Computed values

According to PBE, NaSc₃HgSb₃As (R3m) has an isotropic shear modulus μ (Hill approximation) of 10.74 GPa, a Hill-averaged Young's modulus of 29.47 GPa, a max. Γ phonon freq. (computed cell) of 260.8 1/cm and a NaSc₃HgSb₄–NaSc₃HgAs₄ mixing energy (P4̄3m endmembers as reference) of 0.054 meV/atom.